DFT results

non-crystalline In–Ga–Zn oxide with [In]:[Ga]:[Zn] = 5:1:6, Zn atom (bonded to 5 O; 4.00 Å from the defect) at an O vacancy (charge +2; the missing O was bonded to 1 In and 3 Zn; nearest metals Zn at 2.0 Å, In at 2.3 Å, Zn at 2.4 Å, Zn at 2.5 Å and In at 3.6 Å); HSE06 on r2SCAN geometries (remark: such values missed their lab check; a learned potential made the glass); ⁶⁷Zn NMR quadrupolar coupling parameter C_Q: 21.7 MHz
the gas-phase reaction Ru(cyclo[CHCHCHCHN])(EtCp) + Si(OH)4 → Ru(cyclo[CHCHCHCHN])(OSi(OH)3) + EtCpH, second reactant: a molecular model of a silanol, in a model with no Si-H; surface modeled: silica; EtCpH: 1-ethylcyclopentadiene; ωB97X-D3(BJ) (remark: the new group bends back onto the metal, which a surface may not allow); entropy change of the reaction at 298 K and 1 bar: 19.7 J/(mol K); zero-point energy correction to the reaction enthalpy: -2.0 kJ/mol
non-crystalline In–Ga–Zn oxide with [In]:[Ga]:[Zn] = 1:4:1, O atom (bonded to 3 Ga; 3.18 Å from the defect) at interstitial H (charge -1; as H on metal; nearest metals Ga at 1.6 Å, Ga at 2.5 Å, In at 2.7 Å, Ga at 2.9 Å and Ga at 3.4 Å); r²SCAN (remark: such values missed their lab check; a learned potential made the glass; usually not the lowest form at this charge); ¹⁷O quadrupolar coupling constant C_Q: 5.40 MHz; EFG asymmetry parameter η: 0.42
Re at the Σ19 (116)[1-10] symmetric tilt grain boundary in bcc Mo, one solute atom per 0.61 nm²; RPBE (remark: the same calculation in r2SCAN missed its lab check); E_seg at the most favorable segregation site, relative to a substitutional site in bulk Mo (negative if bound): -0.48 eV
single Sb atom on free-standing graphene with a 3-atom vacancy cluster (trivacancy); rev-vdW-DF2 on r2SCAN+rVV10 geometries (remark: the same calculation in r2SCAN+rVV10 missed its lab check); E_ads at the most favorable site, referenced to the isolated atom, positive for binding: 5.12 eV; energy of the transition state for crossing the sheet, with the free atom as zero: -3.03 eV; ΔE_min (ref. adatom on pristine sheet): -4.94 eV; energy of the penetration transition state referenced to the adatom on the pristine sheet: -2.85 eV
Ir(111), with a quarter layer of O in fcc hollows (2×2), O atom (bonded to C) of intact adsorbed CO, coverage 0.98 per nm²; r2SCAN ΔSCF on r2SCAN+rVV10 geometries; Fermi-referenced O 1s XPS binding energy calibrated to a single measured peak: 532.10 eV
tetragonal HfO₂ (P42/nmc), coherent with the (101) plane of the polar phase at +1% biaxial strain, in its own most stable orientation; DFT-LDA (remark: the same calculation in r2SCAN+rVV10 missed its lab check; functionals disagree widely); direction-averaged clamped-strain static permittivity: 59.6; static permittivity normal to the film at fixed strain, with its fourfold axis at about 45° to the film's normal: 46.4; minimum principal static dielectric constant (clamped, constant strain): 17.8; ε2^S (static, ε1^S ≤ ε2^S ≤ ε3^S, principal values): 76.8; largest principal static dielectric constant at fixed strain: 84.2
SiCl₂SiCl₃/C49-TiSi₂(021) (Si-terminated, a < c < b); rev-vdW-DF2; Bader charge on the adsorbate (net): -0.28 e; adsorption-induced work function shift Δφ for a surface area of 1.36 nm² per adsorbate: 0.25 eV; highest harmonic vibrational frequency of the adsorbate: 552 cm-1
(0001)-oriented β-Si₃N₄ with surface concentrations of 6.0 × 10¹⁴ NH₂/cm² and 6.0 × 10¹⁴ NH/cm², C atom (in C8H11O2Si; bonded to 2 C and Si) of the adsorbed product of the step N-H* + SiPh(OMe)3 → N-SiPh(OMe)2* + MeOH, areal coverage of 0.67 per square nanometer; r2SCAN ΔSCF on r2SCAN+rVV10 geometries (remark: its lab check passed, but had no case like this; the product may have lower forms); carbon 1s ionisation energy referred to the adsorbate-free surface's vacuum level after calibration against a single measured line: 288.48 eV
amorphous In-Ga-Zn oxide (In:Ga:Zn = 2:1:1), Ga atom (bonded to 5 O at 1.85 to 1.99 Å), defect-free, quenched sample 6; HSE06 on r2SCAN geometries (remark: such values missed their lab check; a learned potential made the glass); ⁷¹Ga QCC (C_Q): 8.2 MHz
amorphous In-Ga-Zn oxide (In:Ga:Zn = 10:1:1), metal atom (of those within 4 Å) whose 1s level changes most at interstitial H (charge +1); r²SCAN (remark: such values missed their lab check; a learned potential made the glass); average absolute value of e²qQ/h (C_Q) for ⁶⁷Zn at 5 such sites occupied by zinc: 23.0 MHz; minimum magnitude of the ⁶⁷Zn quadrupolar coupling constant C_Q over 5 sites where that atom is Zn: 13.0 MHz; maximum magnitude of the ⁶⁷Zn quadrupolar coupling constant C_Q over 5 sites where that atom is Zn: 36.2 MHz; 1σ spread in the magnitude of C_Q(⁶⁷Zn) across 5 Zn sites: 9.2 MHz
hexagonal gallium nitride, Nᵢ-Nᵢ complex, q = +2, point group Cs; HSE06 at r2SCAN's lattice (remark: the defect has a further local mode, which wasn't calculated); shortest N–N bond length at the defect: 1.262 angstrom
InGaZnO₄ (amorphous, low density, 5.24 g/cm³), Zn atom (bonded to 3 O and 1 H; to 4 O without the defect; 1.75 Å from the defect) at interstitial H (charge -1; as H on metal; nearest metals Ga at 1.6 Å, Zn at 1.7 Å, In at 3.3 Å, Ga at 3.4 Å and In at 3.4 Å); LAK on r2SCAN geometries (remark: such values missed their lab check; a learned potential made the glass; usually not the lowest form at this charge); ⁶⁷Zn NMR quadrupolar coupling parameter C_Q: -20.7 MHz
gaseous MnI(CO)3⁺, sextet, cation of: tricarbonyliodomanganese; ωB97X-D3(BJ); Mn Hirshfeld charge: 0.37 e; I Hirshfeld charge: -0.11 e; Hirshfeld charge q(CO) of each carbonyl ligand: 0.25 e; Hirshfeld atomic spin population of manganese: 4.52; Hirshfeld atomic spin population of iodine: 0.24; Hirshfeld spin population ρs of each carbonyl: 0.08
TS3 for Y–O cleavage by HF in the Y₂O₃ cluster model YF₂(H₂O)-OY(OH)₂(H₂O) in aqueous solution, 3 further explicit waters, etchant at 1 mol/L, a path on which the metal first binds the new group; at this point: Y-O breaks; ωB97M-V/SMD//B3LYP-D4; WBI(Y–O_leaving): 0.09; intrinsic atomic orbital partial charge on the central yttrium atom: 1.57 e; IAO charge on the leaving O: -0.70 e
gas-phase release of a singly charged fluorine cation from MoF₅(OH)⁺ to form MoF₄(OH); ωB97M-V//ωB97X-D3(BJ) (remark: not checked against measurements); energy change on dissociation at 0 K: 9.01 eV